DFT results

Compound  Symmetry  Theory  Result
Rh1 Zr3  I-42m, No. 121  DFT-r2SCAN  mean Bader effective charge QB of Zr 0.80 e; mean Bader effective charge QB of Rh -2.41 e
Mn1 O6 Sc2 Ti1  P2_1/c, No. 14  r2SCAN+U  mean Bader effective charge QB of Mn 1.54 e; mean Bader effective charge QB of Sc 2.10 e; mean Bader effective charge QB of Ti 2.37 e; mean Bader effective charge QB of O -1.35 e
Pd2 Y2 Zn15  R-3m, No. 166  DFT-r2SCAN  mean Bader effective charge QB of Y 1.68 e; mean Bader effective charge QB of Pd -0.67 e; mean Bader effective charge QB of Zn -0.13 e
Ag3 Sn1 Te6 Y2  C2/m, No. 12  r2SCAN+rVV10  mean Bader effective charge QB of Ag 0.25 e; mean Bader effective charge QB of Y 1.84 e; mean Bader effective charge QB of Sn 0.77 e; mean Bader effective charge QB of Te -0.87 e
Ca3 Pd4 Y1  P4/mmm, No. 123  DFT-r2SCAN  mean Bader effective charge QB of Ca 1.34 e; mean Bader effective charge QB of Y 1.66 e; mean Bader effective charge QB of Pd -1.42 e
O4 Rh1 Sb1  Cmmm, No. 65  DFT-r2SCAN  mean Bader effective charge QB of Rh 1.51 e; mean Bader effective charge QB of Sb 3.05 e; mean Bader effective charge QB of O -1.14 e
Ca1 Cr1 La1 Mo1 O6  Pc, No. 7  r2SCAN+U  mean Bader effective charge QB of Ca 1.61 e; mean Bader effective charge QB of La 2.14 e; mean Bader effective charge QB of Cr 1.88 e; mean Bader effective charge QB of Mo 2.31 e; mean Bader effective charge QB of O -1.32 e
VFe4Ga  C2/m  DFT-r2SCAN  mean Bader effective charge QB of V 0.85 e; mean Bader effective charge QB of Fe -0.17 e; mean Bader effective charge QB of Ga -0.16 e
Cd1 Cl6 Rb1 Tl1  P312, No. 149  r2SCAN+rVV10  mean Bader effective charge QB of Rb 0.89 e; mean Bader effective charge QB of Tl 1.41 e; mean Bader effective charge QB of Cd 1.23 e; mean Bader effective charge QB of Cl -0.59 e
Br1 O3 Sc1 Se1  Pnma, No. 62  DFT-r2SCAN  mean Bader effective charge QB of Sc 2.13 e; mean Bader effective charge QB of Se 2.13 e; mean Bader effective charge QB of Br -0.69 e; mean Bader effective charge QB of O -1.19 e
O9 P4  R-3c, No. 167  r2SCAN+rVV10  mean Bader effective charge QB of P 3.47 e; mean Bader effective charge QB of O -1.54 e
Ba14 Ir1 Sr1  Imm2, No. 44  DFT-r2SCAN  mean Bader effective charge QB of Ba 0.21 e; mean Bader effective charge QB of Sr -0.59 e; mean Bader effective charge QB of Ir -2.32 e